Simulation summary

SevenNet-0 (machine-learned potential) predicts that tetragonal LiTaO3 [P4/mbm] has an energy relative to the R3c structure of 86.86 meV/atom.